Calculated properties

r2SCAN meta-GGA run on tetragonal AsBGe₂ (No. 122), (101) face finished: surface energy = 1.32 J m-2
r²SCAN+rVV10 run on monoclinic ordered AgGaTe₁.₅S₀.₅ (No. 5), (11-1) face finished: surface energy = 0.42 J m-2
r²SCAN+rVV10 run on Ag3SnSe4 (I-42m) finished: calculated bandgap energy = 0.00 eV
r2SCAN meta-GGA run on orthorhombic yttrium copper telluride (Y₄CuTe₃) (No. 63) finished: volume = 27.5 Å³/atom
DFT (PBEsol) run on monoclinic niobium selenide (Nb₂Se) (No. 12) finished: compression modulus = 134 GPa
r2SCAN meta-GGA run on tetragonal platinum germanide (Pt₈Ge) (No. 139), (301) face finished: work function = 5.55 eV
r2SCAN meta-GGA run on rhombohedral intermetallic La₃Cu₂ (No. 148) (remark: the magnetic order is undecided) finished: maximum local moment m_max = 0.11 μ_B, saturation magnetic polarisation Js = 0.06 T, unsigned degree of spin polarisation at EF = 2 %
r2SCAN meta-GGA run on theta-CuGa₂ (No. 123) finished: heat of formation = -0.08 eV per atom